First-principles data

* Ga at the Σ9 (114)[1-10] symmetric tilt grain boundary in bcc Mo, one solute atom per 0.84 nm²: r2SCAN (remark: not checked against measurements) free-surface segregation energy from a substitutional site in bulk Mo (negative if bound) (solute left where the cleavage finds it) -1.81 eV